At the WC level, the (100) surface plane of PbTi2O5 (Pmmn) (film thickness 7.4 Å) (remark: doubtful: it includes the strain energy of another functional's geometry) shows a surface energy of 0.78 J/m².
At the MEAM (force field) level, the (001) surface of V2Ni3 (Cmcm) (6.1 Å film) shows a surface energy of 2.04 J/m².
At the GGA-PBEsol level, the (100) surface of HfTi2Si2 (P4/mbm) (10.3 Å film) shows a surface energy of 2.63 J/m².
At the GGA-PBEsol level, the (100) surface plane of IrCuZnGa (I-4m2) (film thickness 9.5 Å) shows a surface energy of 1.71 J/m².